In4AsP3 (space group Amm2), (001) surface, ending in half a plane of In over AsP and, on the other side, ending in half a plane of In over 2 P; r2SCAN+rVV10; mean E_surf 1.02 J m-2; tensile surface stress averaged over both faces and all in-plane directions 0.2 N/m
Ga2Se3 (211) surface (space group I41md, #109), a half-occupied layer of Ga termination above Se, Se (out of 3 Se) and Se and, on the other side, 2 Se (out of 3 Se) termination above Ga, a half-occupied layer of Ga and Se; r2SCAN+rVV10; mean E_surf 0.43 J m-2; tensile surface stress averaged over both faces and all in-plane directions 0.1 N/m
Rb4Mg3H10 (110) surface (space group Cmce, #64), H termination above Mg and, on the other side, Rb termination above MgH2; DFT (r2SCAN); mean E_surf 0.35 J m-2; unoccupied surface-state depth (Ec − Ess) 0.26 eV; tensile surface stress averaged over both faces and all in-plane directions 0.2 N/m
Nd10Au3As8O10 (101) surface (space group I4/m, #87), Au termination above Nd and, on the other side, Nd termination above O, As, O, Nd and Nd; DFT (r2SCAN); mean E_surf 0.94 J m-2; tensile surface stress averaged over both faces and all in-plane directions 0.3 N/m
LTT La2NiO4 (112) surface, O termination above a half-occupied layer of O and LaO and, on the other side, O termination above a half-occupied layer of O, 2 Ni, 2 O and LaO; r2SCAN+U; mean E_surf 1.08 J m-2; unoccupied surface-state depth (Ec − Ess) 0.60 eV; tensile surface stress averaged over both faces and all in-plane directions 0.2 N/m
La2Ni4SnSb3 (100) surface (space group P-4m2, #115), LaNi2Sb2 termination above LaNi2SnSb and, on the other side, LaNi2SnSb termination above LaNi2Sb2; DFT (r2SCAN); mean E_surf 0.96 J m-2; tensile surface stress averaged over both faces and all in-plane directions 2.1 N/m
double perovskite Sr2NdBiO6 (001) surface, 2 O termination above NdBi and, on the other side, O termination above 2 Sr; DFT (r2SCAN); mean E_surf 1.04 J m-2; energy of occupied surface states above the valence band maximum 0.36 eV; unoccupied surface-state depth (Ec − Ess) 0.62 eV; tensile surface stress averaged over both faces and all in-plane directions 0.5 N/m
ordered Cd0.2Zn0.8Te0.8Se0.2 (010) surface (space group Imm2, #44), Te termination above Zn and Zn and, on the other side, Te termination above Zn and CdSe; r2SCAN+rVV10; mean E_surf 0.42 J m-2; tensile surface stress averaged over both faces and all in-plane directions 0.5 N/m